crystal	system	theory	remark	shear domain wall thickness in the FK model [nm]
180°-twisted (antiparallel) ZrSe2 bilayer whose stacking slides from AbC AcB to AbC BaC	ε_biaxial = -4%, registry given bottom first, anions in caps	optB86b-vdW	the same calculation in r2SCAN+rVV10 missed its lab check; rough, as the gap is nearly or fully closed; sensitive to the choice of valence shells	4.31